When Sn0.28Ga0.27In0.27Zn0.18O1.55 glass is calculated with DFT (r2SCAN) (remark: a learned potential made the glass), the ε_s is 13.4.
When silicon aluminum oxynitride glass (Si0.8Al0.2O0.345N1.036) is calculated with DFT (r2SCAN) (remark: a learned potential made the glass), the ε_s is 7.82.
We ran r²SCAN+rVV10 on Te0.75In0.17Se0.08 glass (remark: a learned potential made the glass) and found that its dens. is 5.674 g cm⁻³, its Young modulus is 21.8 GPa, its CN_avg is 2.84, its average bond length is 2.829 Å and its formation energy is -0.0951 eV atom⁻¹.
When silicon calcium oxynitride glass (Si0.81Ca0.19O1.385N0.284) is calculated with DFT (r2SCAN) (remark: a learned potential made the glass), the ε_s is 6.71.